Computed values

Calculations on ordered AgTe₀.₅S₀.₅ (Cmc2₁, #36) with r2SCAN+D4 yield a near-Fermi-level density of states (DOS, window half-width ≈ 0.4 eV) of 0.110 states/eV per atom.